At the LC-ωPBE-D3(BJ)/SMD//B3LYP-D4 level, the aqueous GaCl$_{2}$(H$_{2}$O)-NHGa(OH)$_{2}$(H$_{2}$O) + HF + H$_{3}$O⁺ reaction (Ga–N cleavage, GaN cluster model) (3 additional explicit water molecules, 1 M preassociated etchant, incoming ligand binds to the metal first) (remark: this method missed its lab check; the metal has fewer neighbors than in many solids, so may react far more easily than its film; the metal may hold too few waters; ωB97M-V's barriers on metals are below measured ones; forms with a further bridge, which can be much lower, were left out) shows a Gibbs energy of activation at 25 °C taken as the largest increase from the reactants or any preceding minimum of 69.8 kJ mol⁻¹ and a log₁₀(k$_{TST}$/s⁻¹) per bond (25 °C, [preassociated etchant] = 1 M) of 0.6.

According to ωB97M-V/C-PCM//B3LYP-D4, Sn–O bond cleavage in Sn(OH)$_{3}$-OSn(OH)$_{3}$ (SnO$_{2}$ cluster model) by acetic acid in aqueous solution (+3 explicit H₂O, c(etchant) = 1 mol/L, metal first coordinates the entering group, alternative to the most favorable path found) (remark: this method missed its lab check; the metal has fewer neighbors than in many solids, so may react far more easily than its film; the metal may hold too few waters; ωB97M-V's barriers on metals are below measured ones; forms with a further bridge, which can be much lower, were left out) has a Gibbs energy of activation at 25 °C taken as the largest increase from the reactants or any preceding minimum of 68.5 kJ mol⁻¹.

According to ωB97M-V/C-PCM//B3LYP-D4, NH$_{3}$-promoted Si–C hydrolysis in water of Si(OH)F$_{2}$-CH$_{3}$ (a cluster model of low-k organosilicate glass) (extra explicit waters: 3, etchant: 1 M, mechanism: associative) (remark: this method missed its lab check) has a Gibbs energy of activation at 25 °C taken as the largest increase from the reactants or any preceding minimum of 154.4 kJ mol⁻¹ and a log10 of the pseudo-first-order Eyring rate constant per bond in s⁻¹ at 25 °C and 1 mol/L etchant of -14.3.

According to ωB97M-V/C-PCM//B3LYP-D4, the aqueous cleavage of the Si-Si bond of SiH(OH)-SiH2 in the ring SiH(OH)(SiH2)5 (a cluster model of amorphous silicon) by water (+3 explicit H2O, pure H2O, associative, not the lowest path found) (remark: this method missed its lab check; the vibrations don't confirm a saddle) has a Gibbs energy of activation at 25 °C taken as the largest increase from the reactants or any preceding minimum of 102.1 kJ mol⁻¹.

According to PBE0-D3(BJ)/SMD//B3LYP-D4, the aqueous cleavage of the Si-H bond of SiH(NH2)2-H (a cluster model of hydrogen-rich nitride or polysilazane) by HF (3 further explicit waters, etchant at 1 mol/L, associative path) (remark: this method missed its lab check; probably overstates the barrier, as another protonated group would leave first) has a Gibbs energy of activation at 25 °C taken as the largest increase from the reactants or any preceding minimum of 80.6 kJ mol⁻¹ and a log10 of the pseudo-first-order Eyring rate constant per bond in s⁻¹ at 25 °C and 1 mol/L etchant of -1.3.

At the ωB97M-V/C-PCM//B3LYP-D4 level, the aqueous cleavage of the Si-O bond of Si(OH)2-O in the ring Si(OH)2O(SiH2O) (a cluster model of strained SiO2) by HF with HCl (3 further explicit waters, etchant at 1 mol/L, its parts already together, associative path) (remark: this method missed its lab check) shows a Gibbs energy of activation at 25 °C taken as the largest increase from the reactants or any preceding minimum of 29.9 kJ mol⁻¹ and a log₁₀(k$_{TST}$/s⁻¹) per bond (25 °C, [preassociated etchant] = 1 M) of 7.5.

At the LC-ωPBE-D3(BJ)/SMD//B3LYP-D4 level, the splitting of the Mo–N bond of MoO$_{2}$(OH)-NHMoO$_{2}$OH (a molecular model of the oxidised surface of molybdenum nitride) on reaction with H$_{3}$PO$_{4}$ in water (3 additional explicit H₂O, etchant at 1 mol L⁻¹, path starting with binding of the new group at the metal center) (remark: this method missed its lab check; rough, as its top isn't a saddle; the metal has fewer neighbors than in many solids, so may react far more easily than its film; the metal may hold too few waters; ωB97M-V's barriers on metals are below measured ones; forms with a further bridge, which can be much lower, were left out) shows a Gibbs energy of activation at 25 °C taken as the largest increase from the reactants or any preceding minimum of 23.1 kJ mol⁻¹ and a log10 of the pseudo-first-order Eyring rate constant per bond in s⁻¹ at 25 °C and 1 mol/L etchant of 8.8.

At the ωB97M-V/SMD//B3LYP-D4 level, the Br$_{2}$-induced oxidation in water of the In–P linkage in an In(OH)$_{2}$(H$_{2}$O)–PH$_{2}$ cluster representing InP (3 additional explicit waters, etchant concentration 1 mol L⁻¹, via a stepwise oxidation mechanism, not the lowest route located) (remark: this method missed its lab check; rough, as a constrained structure stands in for a saddle; the metal has fewer neighbors than in many solids, so may react far more easily than its film; the metal may hold too few waters; ωB97M-V's barriers on metals are below measured ones) shows a Gibbs energy of activation at 25 °C taken as the largest increase from the reactants or any preceding minimum of 13.1 kJ mol⁻¹.